Simulation summary

Cu2MgSiTe3S (space group Cm, #8)
functional: r2SCAN+rVV10
C<sub>11</sub>: 103 GPa
C<sub>12</sub>: 33.9 GPa
C<sub>13</sub>: 51.8 GPa
C<sub>22</sub>: 97.5 GPa
C<sub>23</sub>: 47.5 GPa
C<sub>33</sub>: 76.1 GPa

La<sub>6</sub>Mg<sub>23</sub> (space group Fm-3m)
functional: r²SCAN
Bader partial charge averaged over La sites: 0.90 e
Bader partial charge averaged over Mg sites: -0.23 e